DFT results

With DD-PBE0 on HSE06 geometries, we obtain for aluminum-site silicon paired with nitrogen-site sulfur in 2H-aluminium nitride (charge +1, spin 1/2, about Cs symmetry, nucleus: N with 1 Si at 1.78 Å and 3 Al at 1.93 Å, 1.78 Å from the atom with the most spin) an isotropic ¹⁴N hyperfine coupling a of 27.5 MHz, an axial ¹⁴N hyperfine coupling b (A∥ = a + 2b) of 1.93 MHz, a quadrupole coupling eQVzz/h of ¹⁴N of 1.02 MHz and a net spin on the atom (in its Voronoi cell) of 0.050 electrons.